Compound	Symmetry	System	Functional	Result
trigonal Ag2CaTe2	P-3m1, no. 164	in the unit cell of SrAg2Te2	HSE06	calculated energy gap 1.65 eV
rhombohedral Cl6Na2PbSn	R3, no. 146	-3% strain along [0001], no Poisson relaxation	PBEsol	elastic strain energy 1.911 meV/atom; uniaxial stress (+ tensile, − compressive) -0.732 GPa